Calculated properties

r2SCAN predicts that SrRu2Sn2B [P4/mmm] has a Ru quadrupolar coupling constant C_Q (absolute value) of 49.0 MHz, a highest NQR transition frequency for Ru of 14.0 MHz, an EFG V_zz (Sn) of 5.30 ×10²¹ V/m², a quadrupole asymmetry parameter for tin of 0.00, an EFG V_zz (B) of 1.99 ×10²¹ V/m² and a quadrupole asymmetry parameter for boron of 0.00. r2SCAN predicts that TaVRhIr [I-4m2] has a V quadrupolar coupling constant C_Q (absolute value) of 0.474 MHz, a highest NQR transition frequency for V of 0.093 MHz, an EFG V_zz (Rh) of 3.05 ×10²¹ V/m² and a quadrupole asymmetry parameter for rhodium of 0.06. r2SCAN predicts that Sr3Al4Ge2 [P-62m] has a Ge quadrupolar coupling constant C_Q (absolute value) of 76.9 MHz and a highest NQR transition frequency for Ge of 12.8 MHz. r2SCAN gives Hf3PtAu2Zn3 [P-62m] a Zn quadrupolar coupling constant C_Q (absolute value) of 2.59 MHz and a highest NQR transition frequency for Zn of 0.774 MHz. r2SCAN+rVV10 gives Rb3Sc3PaTe8 [R-3m] a Sc quadrupolar coupling constant C_Q (absolute value) of 1.67 MHz and a highest NQR transition frequency for Sc of 0.343 MHz. r2SCAN predicts that KLu(CO3)2 [C2/c] has a Lu quadrupolar coupling constant C_Q (absolute value) of 859 MHz, a highest NQR transition frequency for Lu of 170 MHz, an EFG V_zz (C) of 2.85 ×10²¹ V/m² and a quadrupole asymmetry parameter for carbon of 0.24. r2SCAN predicts that MnTi2Te4 [C2/m] has a Ti quadrupolar coupling constant C_Q (absolute value) of 15.9 MHz and a highest NQR transition frequency for Ti of 3.40 MHz. r2SCAN+U predicts that CuCr2O5 [C2/c] has a Cr quadrupolar coupling constant C_Q (absolute value) of 11.8 MHz and a highest NQR transition frequency for Cr of 6.79 MHz. r2SCAN predicts that Pd8InBi2 [Immm] has a Bi quadrupolar coupling constant C_Q (absolute value) of 207 MHz and a highest NQR transition frequency for Bi of 33.7 MHz. r2SCAN+U+rVV10 predicts that TlCdMnBr5 [C2/c] has a Mn quadrupolar coupling constant C_Q (absolute value) of 13.2 MHz and a highest NQR transition frequency for Mn of 3.67 MHz. r2SCAN predicts that La2Ni3Ru [R-3m] has a Ni quadrupolar coupling constant C_Q (absolute value) of 13.2 MHz, a highest NQR transition frequency for Ni of 6.71 MHz, an EFG V_zz (Ru) of -10.1 ×10²¹ V/m², a quadrupole asymmetry parameter for ruthenium of 0.00, a Ru quadrupolar coupling constant C_Q (absolute value) of 113 MHz and a highest NQR transition frequency for Ru of 33.8 MHz. r2SCAN+rVV10 predicts that CrVSe4 [P2/m] has a V quadrupolar coupling constant C_Q (absolute value) of 4.09 MHz and a highest NQR transition frequency for V of 0.841 MHz. r2SCAN+rVV10 predicts that BaGeS3 [P2_1/c] has a Ge quadrupolar coupling constant C_Q (absolute value) of 44.5 MHz and a highest NQR transition frequency for Ge of 7.00 MHz. r2SCAN predicts that Mg2(O2)F5 [Cmmm] has an O quadrupolar coupling constant C_Q (absolute value) of 9.63 MHz and a highest NQR transition frequency for O of 2.87 MHz. r2SCAN gives In2Zr2TiS6 [C2/m] a Zr quadrupolar coupling constant C_Q (absolute value) of 8.49 MHz, a highest NQR transition frequency for Zr of 2.53 MHz, an EFG V_zz (Ti) of -2.85 ×10²¹ V/m², a quadrupole asymmetry parameter for titanium of 0.82, a Ti quadrupolar coupling constant C_Q (absolute value) of 17.0 MHz and a highest NQR transition frequency for Ti of 3.38 MHz. r2SCAN gives Sc4ZrNi [P4/mmm] a Ni quadrupolar coupling constant C_Q (absolute value) of 4.99 MHz and a highest NQR transition frequency for Ni of 2.50 MHz. r2SCAN predicts that CrCoRu [P21/m] has a Co quadrupolar coupling constant C_Q (absolute value) of 11.4 MHz, a highest NQR transition frequency for Co of 2.30 MHz, an EFG V_zz (Ru) of 2.08 ×10²¹ V/m², a quadrupole asymmetry parameter for ruthenium of 0.50, a Ru quadrupolar coupling constant C_Q (absolute value) of 23.1 MHz and a highest NQR transition frequency for Ru of 6.63 MHz. r2SCAN+rVV10 gives SrPaUS6 [P-31c] a S quadrupolar coupling constant C_Q (absolute value) of 0.840 MHz and a highest NQR transition frequency for S of 0.471 MHz. r2SCAN+U gives CaCoTeO5 [C2/c] a Co quadrupolar coupling constant C_Q (absolute value) of 45.7 MHz, a highest NQR transition frequency for Co of 9.60 MHz, an EFG V_zz (Te) of 17.8 ×10²¹ V/m² and a quadrupole asymmetry parameter for tellurium of 0.46. r2SCAN predicts that Sc2MoGe2 [P4/mbm] has a Mo quadrupolar coupling constant C_Q (absolute value) of 5.47 MHz, a highest NQR transition frequency for Mo of 1.64 MHz, an EFG V_zz (Ge) of 7.51 ×10²¹ V/m², a quadrupole asymmetry parameter for germanium of 0.59, a Ge quadrupolar coupling constant C_Q (absolute value) of 35.6 MHz and a highest NQR transition frequency for Ge of 5.76 MHz. r2SCAN+U gives Rb2PuI2Br4 [C2/m] an I quadrupolar coupling constant C_Q (absolute value) of 314 MHz, a highest NQR transition frequency for I of 94.1 MHz, an EFG V_zz (Br) of 9.44 ×10²¹ V/m², a quadrupole asymmetry parameter for bromine of 0.17, a Br quadrupolar coupling constant C_Q (absolute value) of 70.5 MHz and a highest NQR transition frequency for Br of 35.4 MHz. r2SCAN gives MgPd2Zn10 [Fmmm] a Pd quadrupolar coupling constant C_Q (absolute value) of 135 MHz and a highest NQR transition frequency for Pd of 40.4 MHz. r2SCAN+U gives Li2CeCoO4 [I-42m] a Co quadrupolar coupling constant C_Q (absolute value) of 67.7 MHz, a highest NQR transition frequency for Co of 14.5 MHz, an EFG V_zz (O) of 2.31 ×10²¹ V/m², a quadrupole asymmetry parameter for oxygen of 0.85, an O quadrupolar coupling constant C_Q (absolute value) of 1.43 MHz and a highest NQR transition frequency for O of 0.387 MHz. r2SCAN gives TaNi4B2 [Cmmm] a B quadrupolar coupling constant C_Q (absolute value) of 0.310 MHz and a highest NQR transition frequency for B of 0.155 MHz. r2SCAN predicts that LuVO4 [Cmcm] has a V quadrupolar coupling constant C_Q (absolute value) of 1.66 MHz and a highest NQR transition frequency for V of 0.355 MHz. r2SCAN+U predicts that InMoO4 [Cmmm] has a Mo quadrupolar coupling constant C_Q (absolute value) of 3.24 MHz and a highest NQR transition frequency for Mo of 0.964 MHz. r2SCAN+rVV10 gives Na2Pb3ThS6 [C2/m] a Th quadrupolar coupling constant C_Q (absolute value) of 561 MHz and a highest NQR transition frequency for Th of 152 MHz. r2SCAN+rVV10 gives CsLiIn2Cl8 [R-3] a Li quadrupolar coupling constant C_Q (absolute value) of 0.0054 MHz, a highest NQR transition frequency for Li of 0.0027 MHz, an EFG V_zz (In) of 1.88 ×10²¹ V/m², a quadrupole asymmetry parameter for indium of 0.00, an In quadrupolar coupling constant C_Q (absolute value) of 35.1 MHz and a highest NQR transition frequency for In of 5.85 MHz. r2SCAN predicts that CaZnSnAs2 [Cmc21] has a Zn quadrupolar coupling constant C_Q (absolute value) of 11.2 MHz, a highest NQR transition frequency for Zn of 3.27 MHz, an EFG V_zz (Sn) of -15.1 ×10²¹ V/m² and a quadrupole asymmetry parameter for tin of 0.06. r2SCAN+rVV10 gives RbAuS [Cmcm] a S quadrupolar coupling constant C_Q (absolute value) of 20.3 MHz and a highest NQR transition frequency for S of 10.2 MHz. r2SCAN+rVV10 predicts that Cu3TaTe3S [R3m] has a S quadrupolar coupling constant C_Q (absolute value) of 9.06 MHz and a highest NQR transition frequency for S of 4.53 MHz. r2SCAN gives TiPd3Al [Cmcm] an Al quadrupolar coupling constant C_Q (absolute value) of 2.59 MHz and a highest NQR transition frequency for Al of 0.769 MHz.